Calculations on W_Ni at the (011) twin boundary of MnP-type NiSi (solute swapped for a Ni atom 2.7 Å from the plane of the boundary, one per 0.66 nm² of boundary area) with DFT-r2SCAN (remark: not checked against measurements) yield a segregation energy from substitutional solution in the NiSi bulk (negative when the solute is bound) of -0.16 eV.
Calculations on arsenic substituted on an Si site at the coincidence interface of Pnma NiSi(010) with bilayer graphene (substituting for Si 1.6 Å from the interface plane, one solute atom per 1.13 nm², matched at 4:21 surface cells, rotated by 12.6°, graphene strained by 2.4% and 1%) with r2SCAN+rVV10 (remark: not checked against measurements; an idealized interface, with no sites tried inside the graphene) yield a segregation energy from substitutional solution in the NiSi bulk (negative when the solute is bound) of -0.97 eV.